BaSrMgS2I2 (space group I4mm, No. 107) | MACE-MPA-0 (machine-learned potential) | shear sound speed (polycrystalline): 1.995 km/s | Debye temperature from elastic constants: 209.9 K
Y2VAsO8 (space group I-4m2, No. 119) | GGA-PBEsol | shear sound speed (polycrystalline): 3.437 km/s | Debye temperature from elastic constants: 486.2 K
YLuAu6 (space group Pmm2) | PET-OMat-S (machine-learned potential) | shear sound speed (polycrystalline): 1.409 km/s | Debye temperature from elastic constants: 175.0 K
Co2Pt2Cu5 (space group Imm2, No. 44) | MACE-MPA-0 (machine-learned potential) | shear sound speed (polycrystalline): 2.233 km/s | Debye temperature from elastic constants: 319.6 K
Ba4Mo2S5O3 (space group C2/m, No. 12) | GGA-PBEsol | shear sound speed (polycrystalline): 2.748 km/s | Debye temperature from elastic constants: 334.4 K
Li3Tl2Br5 (space group C2/m) | GGA-PBEsol | shear sound speed (polycrystalline): 1.274 km/s | Debye temperature from elastic constants: 142.2 K
Sc2Hf2Pd9Pt3 (space group I4/mmm, No. 139) | MACE-MPA-0 (machine-learned potential) | shear sound speed (polycrystalline): 2.588 km/s | Debye temperature from elastic constants: 339.7 K
SrCaRu2Pb4O12 (space group P-1) | SevenNet-l3i5 (machine-learned potential) | shear sound speed (polycrystalline): 2.062 km/s | Debye temperature from elastic constants: 279.9 K
PtRh3Ni2Al6 (space group I4mm, No. 107) | r²SCAN | shear sound speed (polycrystalline): 3.241 km/s | Debye temperature from elastic constants: 459.6 K
CuAg5Al9 (space group C2, No. 5) | PET-OMAD-S (machine-learned potential) | shear sound speed (polycrystalline): 2.420 km/s | Debye temperature from elastic constants: 322.5 K
Lu5ScAl2N (space group I4mm, No. 107) | PET-OMAD-S (machine-learned potential) | shear sound speed (polycrystalline): 2.149 km/s | Debye temperature from elastic constants: 257.1 K
DyY2PdIn5 (space group Amm2) | MACE-MPA-0 (machine-learned potential) | shear sound speed (polycrystalline): 2.062 km/s | Debye temperature from elastic constants: 235.1 K
Co4W2Si3Ge (space group Amm2, No. 38) | r²SCAN | shear sound speed (polycrystalline): 2.822 km/s | Debye temperature from elastic constants: 407.6 K
SrCa3Rh2Ag2N2 (space group Fmmm, No. 69) | HSE | shear sound speed (polycrystalline): 2.714 km/s | Debye temperature from elastic constants: 330.5 K
Li2La4AgAuO4Se4 (space group I-42m, No. 121) | MACE-MPA-0 (machine-learned potential) | shear sound speed (polycrystalline): 2.100 km/s | Debye temperature from elastic constants: 259.7 K
Mo3Co5 (space group Cmmm, No. 65) | GGA-PBEsol | shear sound speed (polycrystalline): 3.510 km/s | Debye temperature from elastic constants: 512.2 K